Q: What does one-shot HSE06 on r2SCAN+rVV10 orbitals and geometries give for a free-standing (100) film of 7 cation layers cut from body-centred tetragonal (P42/mnm) GaN (indexed on a 5.5 × 5.5 × 3.2 Å cell, bare) (remark: this method missed its lab check; the k-mesh can miss a band edge)?
A: The bulk-referenced ionization potential (average of the two surfaces) is 6.48 eV.

Task: estimate the optB88-vdW//rev-vdW-DF2 result for the decomposition of adsorbed TiF4 to adsorbed TiF3 and adsorbed F on silicon-terminated C54 TiSi2(111) with 17.6 preadsorbed titanium atoms per square nanometer (1.36 nm² cell) (remark: the same calculation in rev-vdW-DF2 missed its lab check on clean surfaces' barriers; the saddle has no imaginary mode on a rigid slab).
Answer: ETS relative to the gas-phase reactant -4.62 eV

Task: estimate the r2SCAN + Landauer transport result for the Σ5 (210)[001] symmetric tilt grain boundary in rock-salt TiC (remark: this method missed its lab check on pure metals' clean boundaries; may not be converged).
Answer: areal resistance 12.4 fΩ m², mean reflection coefficient for electrons 79.8 % and conductance per area from the Landauer formula 0.06420 ×10¹⁵ S/m²

Q: What does r2SCAN+rVV10 give for a shorted capacitor of polar (Pca21) Hf0.5Zr0.5O2 (001) between Ta-ended TaN(111) electrodes (8 cation planes thick, ordered alloy, rock-salt TaN strained to fit the film, abrupt single-domain model, polarization counted from cubic fluorite, polarized from bottom to top, with one O vacancy in the outermost layer at the top interface, one per 79 Å², neutral cell, planes counted from the interface that the polarization points away from) (remark: not checked against measurements; an electrode reconstructed)?
A: The Bader charge averaged over the cations in cation plane 7 is 2.66 e and the Bader charge averaged over the cations in cation plane 8 is 2.09 e.

Task: estimate the ωB97M-V//r2SCAN+rVV10 result for the reaction O-H* + HfCl4 → O-HfCl3* + HCl at a full inhibitor layer of aniline (bound by aniline → C6H6N* + H*; 1.4 per nm²), less one molecule per cell, on dried amorphous SiO2, with strained, exposed Si and 1.4 free OH per nm² (1.45 nm² cell) (remark: not checked against measurements; one patch of a glass that a learned potential made; the slab has a lower form).
Answer: ETS − E(separated reactants) -0.05 eV, Ea from the adsorbed state 1.40 eV, ETS(inhibited) − ETS(uninhibited), each at its best site 0.22 eV, final-state energy with products adsorbed, relative to reactants at infinite separation -0.74 eV and ΔE, separated reactants → separated products -0.21 eV

Q: What does DD-RSH-CAM give for Ti on Ga's site in GaAl7N8 [Cm] (an ordered alloy) (remark: this method missed its lab check)?
A: The maximum stable charge state is 1 e and the lowest stable charge state is -1 e.

Task: estimate the B2GP-PLYP-D3(BJ)//ωB97X-D3(BJ) result for the gas-phase dissociative ionization e⁻ + SiF3O → SiOF2⁺ + F + 2 e⁻ (remark: not checked against measurements).
Answer: thermodynamic threshold energy at 0 K 15.76 eV

Q: What does rev-vdW-DF2//r2SCAN+rVV10 give for the reaction SiH3CH3(g) → SiH2CH3* + H* (dissociative adsorption) at two neighbouring top atoms (bare C and bare C) on otherwise H-covered 4H-SiC(000-1) (0.98 nm² cell) (remark: r2SCAN+rVV10 missed its lab check on barriers; a spin crossing wasn't calculated; its electronic state is in doubt)?
A: The activation barrier from the adsorbed state is 0.11 eV, the saddle-point energy relative to the separated reactants is -0.22 eV, the Ea,rev is 4.12 eV and the overall activation energy, largest rise from any state to a later one is 0.11 eV.

Task: estimate the transition-state theory on r2SCAN+rVV10 result for the reaction HfCl4 → HfCl3* + Cl* at a full inhibitor layer of acetic acid (bound by AcOH → C2H3O2* + ½ H2; 7.2 per nm²) on bare Pt(111) (1.67 nm² cell, gas at 10 Pa) (remark: not checked against measurements; a higher saddle may lie on the way; from a constrained structure, not a true saddle; includes a rearrangement of the surface; the inhibitors move aside, over an unknown barrier; the top may be a constrained point on the way into the layer; with estimated vibrations).
Answer: common logarithm of the net per-site reaction rate in s⁻¹ at 150 °C, competition from other reactions ignored -2.3, common logarithm of the net per-site reaction rate in s⁻¹ at 250 °C, competition from other reactions ignored -2.0 and common logarithm of the net per-site reaction rate in s⁻¹ at 350 °C, competition from other reactions ignored -1.8

Q: What does scalar-relativistic r2SCAN give for the Cr + W system (two neutral atoms in free space) (lowest electronic state found, spin-unrestricted)?
A: The net number of unpaired electrons at 0.8 Å is 0.00, the net number of unpaired electrons at 0.9 Å is 0.00, the net number of unpaired electrons at 1 Å is 0.00, the net number of unpaired electrons at 1.1 Å is 0.00, the net number of unpaired electrons at 1.2 Å is 0.00 and the net number of unpaired electrons at 1.3 Å is 0.00.

Q: What does r2SCAN+rVV10 give for the reaction PC4H11O3* → PC4H10O2* + HO* at a full inhibitor layer of butylphosphonic acid (bound by BuPO3H2 → PC4H10O3* + ½ H2; 5.4 per nm²) on clean W(110) (1.48 nm² cell) (remark: an unconfirmed saddle; other bonds change too)?
A: The P–O separation at the saddle point for the bond that breaks is 2.25 Å and the lower bound on the magnitude of the imaginary vibrational frequency at the transition state is 51 1/cm.

Q: What does r2SCAN+rVV10 give for the reaction Hf-O + NH3 → Hf-NH2 + H-O of one molecule with one Hf-O bond in glassy HfO2 (at one 2.25 Å bond picked as typical, with the attacked Hf bonded to 6 O, and the leaving O to 3 Hf at angles of 106° and 140° to the bond) (remark: this method missed its lab check on reaction energies; a learned potential made the glass; other bonds change too; the search is unsure in glasses with a metal; the attacked bond doesn't fully break)?
A: The reaction energy relative to the gas-phase molecule and the pristine glass (negative = exothermic) is 1.24 eV.